surface reaction HCOOH(ads) → COOH(ads) + H(ads) on Cp-covered Mo(321) (2.4 Cp nm⁻²), lateral cell area: 1.67 nm² | rev-vdW-DF2 (remark: this method missed its lab check on clean surfaces' barriers; the layer has a lower arrangement that the search missed; the barrier may be far too high, as the path may not begin at the reactant's lowest pose; any barrier to entering the layer is left out) | energy of the transition state relative to the gas-phase reactant: -0.99 eV
reaction Ru(cymene)(tmm)* → Ru(CH2C(CH)CH2)(cymene)* + H* on Ru(0001) precovered with 5.0 O per nm², 1.59 nm² cell, cymene: p-cymene, tmm: trimethylenemethane | r2SCAN+rVV10//rev-vdW-DF2 (remark: the same calculation in rev-vdW-DF2 missed its lab check on clean surfaces' barriers; the barrier may be too low, as DFT didn't follow the whole path; any barrier to entering the layer is left out) | energy of the transition state relative to the gas-phase reactant: -1.31 eV
the reaction CH3OH* → CH2OH* + H* on Ir(111) precovered with 9.7 O per nm², 1.03 nm² cell | optB88-vdW//rev-vdW-DF2 (remark: the same calculation in rev-vdW-DF2 missed its lab check on clean surfaces' barriers; the barrier may be too high, as the path starts above the reactants' lowest state; the layer rearranges into a higher form than its reference, and a lower one may exist; the search may have missed a lower arrangement of the layer) | energy of the transition state relative to the gas-phase reactant: 0.73 eV | energy of the transition state less that on the clean surface, both relative to the gas: 0.65 eV
reaction Rh(C2H4)2(acac)* → Rh(C2H4)2* + acac* on Rh(211) precovered with 5.6 Al per nm², 1.78 nm² cell, acac: acetylacetonate | r2SCAN+rVV10//rev-vdW-DF2 (remark: the same calculation in rev-vdW-DF2 missed its lab check on clean surfaces' barriers; the slab's lower magnetic state isn't used) | energy of the transition state relative to the gas-phase reactant: -2.93 eV